| crystal | space group | case | functional | valence band maximum below the vacuum level [eV] |
|---|---|---|---|---|
| Rb2Pb2Te3 | I213 | (100) surface | r2SCAN+rVV10 | 4.62 |